Calculated properties

low-density non-crystalline InGaZnO4 (mass density 4.75 g/cm³), Zn atom (bonded to 4 O; 2.77 Å from the defect) at interstitial H (charge -1; as H on metal; nearest metals In at 1.8 Å, Ga at 2.7 Å, Zn at 2.8 Å, Ga at 3.1 Å and In at 3.3 Å)
functional: HSE06 on r²SCAN geometries
remark: such values missed their lab check; a learned potential made the glass; usually not the lowest form at this charge
⁶⁷Zn quadrupolar coupling constant C_Q: 36.8 MHz